Simulation summary

| crystal | case | method | remark | ΔE_seg,FS from interstitial bulk Mo, minimum-energy site on either fracture surface, negative if bound [eV] |
|---|---|---|---|---|
| bcc Mo Σ5 (210)[001] symmetrical tilt grain boundary with B impurity | solute coverage of one atom per 0.89 nm² | r2SCAN meta-GGA | not checked against measurements | -3.00 |